Computed values

* Pt12AgZn3 (P4/mmm), neutral Ag-on-Zn antisite (site 1 of 2), 32-atom cell, from the pure elements: r2SCAN meta-GGA formation energy 1.60 eV
* PdCo7Si2Ge2 (Pm), neutral vacancy on the Ge sublattice (site 2 of 2), 24-atom cell, from the pure elements: r2SCAN meta-GGA formation energy 1.65 eV
* LaGaSe2 (Pmn21), neutral H at an interstitial site, 32-atom cell, from the pure elements: DFT (PBEsol) formation energy 0.94 eV
* Na5PuO6 (C2/m), neutral vacancy on the Na sublattice (site 2 of 3), 36-atom cell, from the pure elements: r2SCAN meta-GGA (remark: doubtful) formation energy 4.31 eV
* Na2LiCoH6 (P-3m1), neutral O interstitial, 60-atom cell, from the pure elements: DFT-LDA (remark: doubtful: it includes the strain energy of another functional's geometry) formation energy -2.90 eV
* TaNb2 (Cmmm), neutral Ta on the Nb site (next to 8 Nb), 24-atom cell, Ta-rich: DFT (PBEsol) formation energy 0.01 eV
* Hf5AlSn2 (C2/c), neutral Sn-on-Al antisite, 32-atom cell, from the pure elements: DFT (PBEsol) formation energy -0.23 eV
* Cd4SnS3Te2 (Cm), neutral Cd vacancy (site 2 of 4), 30-atom cell, from the pure elements: r2SCAN+SOC (remark: doubtful: it includes the strain energy of another functional's geometry) formation energy 0.97 eV
* InGa3P3As (R3m), neutral P on the Ga site (site 2 of 3), 32-atom cell, from the pure elements: HSE06 hybrid DFT (remark: doubtful: it includes the strain energy of another functional's geometry) formation energy 3.09 eV
* Sr2Mg5In3 (P-4m2), neutral vacancy on the Mg sublattice (site 4 of 4), 30-atom cell, from the pure elements: SG4 (remark: doubtful: it includes the strain energy of another functional's geometry) formation energy 0.60 eV
* Nb2Se3Te (P-6m2), neutral Te on the Se site (site 1 of 3), 36-atom cell, from the pure elements: rVV10 formation energy 0.65 eV
* MgCr6P4 (P-6m2), neutral vacancy on the P sublattice (6-fold site), 33-atom cell, from the pure elements: r2SCAN meta-GGA (remark: doubtful: it relaxed to a cell whose proportions differ from the given one's by over 8%) formation energy 4.28 eV
* RhAu2Bi4 (C2/m), neutral Bi on the Rh site, 28-atom cell, from the pure elements: optB88-vdW (remark: doubtful: it includes the strain energy of another functional's geometry) formation energy 2.22 eV
* CdHg2S3 (Cm), neutral Hg on the S site (next to 1 Cd and 3 Hg), 30-atom cell, from the pure elements: BEEF-vdW (remark: doubtful: it includes the strain energy of another functional's geometry) formation energy 2.97 eV
* Zr2MoSi6 (C222), neutral vacancy on the Zr sublattice, 36-atom cell, from the pure elements: rMS-RPBEl (remark: doubtful: it includes the strain energy of another functional's geometry) formation energy 4.21 eV
* HfZrSe3Te (C2/m), neutral vacancy on the Se sublattice (next to 2 Hf and 1 Zr), 36-atom cell, from the pure elements: HSE06+D3(BJ) (remark: doubtful: it includes the strain energy of another functional's geometry) formation energy 3.89 eV